DFT results

Within r2SCAN+rVV10, a surface Mo atom (bonded to 10 Mo, and to Si of the adsorbate; 0.1 Å above the adsorbate-free surface's top heavy atom) beside the adsorbed product of the step SiH3(NiPr2) → SiH3* + NiPr2* on clean Mo(110) (coverage 0.89 per nm²) (remark: the product may have lower forms) is found to have a shortest Mo–Mo bond of 2.69 Å, a length of the longest molybdenum–molybdenum bond of 3.23 Å and a molybdenum–silicon bond distance to the adsorbate of 2.57 Å.
Within DFT-r2SCAN, tungsten diffusion by exchange with a vacancy in TaC (Fm3̄m, cubic) (on Ta's site, paired with a vacancy of Ta, rich limits set by the pure elements or spontaneous vacancies, ignoring other compounds) (remark: this method missed its lab check; diffusion in real samples may be far faster) is found to have an activation energy of diffusion with equilibrium vacancies, Ta-rich of 7.45 eV and an activation energy of diffusion with equilibrium vacancies, C-rich of 6.82 eV.
the reaction Al(hfac)* → Al* + hfac* on Rh(211) (hfac: hexafluoroacetylacetonate) was studied in r2SCAN+rVV10//rev-vdW-DF2 (remark: the same calculation in rev-vdW-DF2 missed its lab check; a much lower path may exist; the slab's lower magnetic state isn't used), where its energy barrier for the surface reaction from the adsorbed initial state equals 1.90 eV.
Within B2GP-PLYP-D3(BJ)//ωB97X-D3(BJ), the gas-phase electron-impact dissociative ionization B(O)H + e⁻ → H⁺ + BO + 2e⁻ (remark: not checked against measurements) is found to have a 0 K thermochemical threshold energy of 18.30 eV.